DFT results

We ran HISS on the P–C complex (P(Si)–C(O)) in low quartz (silica) (total magnetic moment 1 μB for q = 0 and 0 μB for q = -1) (remark: such values missed their lab check) and found that its spectral width of the emission at T = 0 K (e⁻ capture, initial q = 0) is 0.68 eV and its luminescence band width at 0 K for capture of a hole by the defect with charge -1 is 0.69 eV.
We ran optB88-vdW on rev-vdW-DF2 geometries on an ordered monolayer of the thiol C11H22S (R-SH → RS* + ½ H2, R = undec-10-enyl) on pristine (111) facet of Au (3.92 molecules/nm², 2 per cell) (remark: this kind of calculation missed its lab check; without the metal adatoms that real thiolates bind; such changes were mostly too negative; noisy by about 0.05 eV; without the herringbone reconstruction) and found that its work function shift relative to the uncoated surface is -1.20 eV.
We ran DFT-PBEsol on Ni (Fm-3m) (in tension along [211], other stresses relaxed) (remark: not checked against measurements; in PBEsol an instability sets in before the peak) and found that its engineering strain at the peak of the tensile stress–strain curve is 20 %.
When La on Hf's site next to interstitial H in HfZrO4 (Pc) (polar orthorhombic phase, Hf and Zr in alternate (001) planes, charge 0, atom: O with 1 H at 0.98 Å, 1 Hf at 2.11 Å, 1 Zr at 2.28 Å and 1 La at 2.46 Å, 1.0 Å from the defect) is calculated with HSE06 ΔSCF on r2SCAN geometries (remark: such values missed their lab check), the oxygen 1s core-electron binding energy minus its value at the same site in the defect-free lattice is 2.22 eV and the O 1s core-level shift with respect to the site-averaged pristine bulk value is 1.98 eV.
We ran PBE0-D3(BJ) on r2SCAN+rVV10 geometries on the reaction Si-O + NH3 → Si-NH2 + H-O of one molecule with one Si-O bond in TiSi2O6 glass (attack at the Si of one SiO4 unit, 1.63 Å bond taken as typical, leaving O shared by 2 Si with a bridging angle of 126°) (remark: a learned potential made the glass) and found that its calculated Eg(Γ) before the molecule arrives is 5.76 eV, its calculated HOMO–LUMO gap of the reactant-complex cell at Γ is 5.80 eV, its calculated zone-centre energy gap of the cell at the reaction's saddle point is 5.66 eV and its calculated zone-center band gap of the reacted supercell is 5.80 eV.
We ran DFT-PBEsol on a Ta-on-Al substitution (Ta(Al)) in alpha-alumina (neutral defect with 2 unpaired electrons) (remark: sensitive to a small gap between the defect's levels) and found that its Ta–O stretching force constant for the 2 nearest O neighbors is 14.2 eV/Å², its k_stretch(Ta–O) for the 3rd nearest O is 12.5 eV/Å², its k_stretch(Ta–O) for the 4th nearest O is 8.6 eV/Å², its k_stretch(Ta–O) for the 5th nearest O is 7.4 eV/Å² and its k_stretch(Ta–O) for the 6th nearest O is 10.0 eV/Å².
We ran rev-vdW-DF2 on one Sc atom replacing one Al atom 5.4 Å under the Al-terminated (110) face of Al3Ti (remark: this method missed its lab check on pure metals) and found that its substitution energy of Sc for Al relative to bulk Sc and bulk Al is 0.99 eV.
We ran DFT-HSE06 on a Si vacancy near the interface of HfO2/SiO2 on Si(110) (2.8 Å into the Si from interface 1, the upper (110) face of Si against SiO2, at a site bonded to 4 Si, Fermi level at the VBM of Si, against Si) (remark: one site in one model; includes a wider rearrangement of the stack; not checked against measurements) and found that its formation energy of the +1 charge state is 2.66 eV.
When a Rh-on-Sn substitution (Rh(Sn)) in rutile tin dioxide (most stable configuration of each charge state) is calculated with DFT-HSE06 (remark: the supercell may bias an open shell's anisotropy; not checked against measurements), the strain derivative of the defect formation energy, dE_f/dε, for biaxial tension in the (001) plane, q = +1, EF at the VBM is 104 meV/% and the first derivative of the defect formation energy with respect to tensile strain, [100] uniaxial stress, q = +1, Fermi level pinned at the top of the valence band is 22 meV/%.
When the aqueous cleavage of the In-P bond of In(OH)2(H2O)-PH2 (a cluster model of InP) by HBr (3 further explicit waters, etchant at 1 mol/L, its parts already together, a path on which the metal first binds the new group) is calculated with ωB97M-V/SMD//B3LYP-D4 (remark: this method missed its lab check; in ωB97M-V/SMD it lies below a neighboring minimum, so is no barrier from that side; includes the metal's uptake of water; the metal may hold too few waters), the Gibbs energy ΔG of the In–P bond-breaking transition state TS3 at 25 °C referenced to infinitely separated reactants is -36.9 kJ/mol.
When an isolated Au atom adsorbed at the B-type ledge of Ir(111) (triangular microfacet geometry) is calculated with transition-state theory on r2SCAN+rVV10 (remark: this method missed its lab check on barriers; the program warned about an electronic state), the rate constant k(25 °C) per path for terrace hops is 1.5e+09 s⁻¹, the rate constant k(100 °C) per path for terrace hops is 5.8e+09 s⁻¹ and the rate constant k(250 °C) per path for terrace hops is 2.7e+10 s⁻¹.
When the gas-phase reaction Ti(N(CH3)2)4 + SiH3NHSiH3 → Ti(N(SiH3)2)(N(CH3)2)3 + HN(CH3)2 (second reactant: a molecular model of an imide bridge; surface modeled: silicon nitride) is calculated with ωB97M-V//ωB97X-D3(BJ) (remark: not checked against measurements; one step's saddle wasn't found in DFT), the enthalpy of the singlet transition state for step 2 of 2 relative to the separated reactants at 298 K is 31.5 kJ/mol.